compound, symmetry, system, theory, remark, result
ordered Ge0.5Si4.5C, Pm, +1% uniaxial strain along [100], DFT (PBEsol), -, DOS near E_F (about ±0.4 eV) 0.107 states/eV per atom; strain energy per atom 0.683 meV/atom; uniaxial stress σ (positive in tension) 1.378 GPa
WMo2ReS8, P3m1, -, PBE+D3(BJ), -, DOS near E_F (about ±0.4 eV) 0.257 states/eV per atom; spin polarization near the Fermi level 7.16 %; largest local magnetic moment (spin contribution) 0.163 μB
Hf2ZrNbO8, P-42m, -, AM05, doubtful, DOS near E_F (about ±0.4 eV) 0.335 states/eV per atom
ReAl6, Cmcm, -, MS2, -, DOS near E_F (about ±0.4 eV) 0.216 states/eV per atom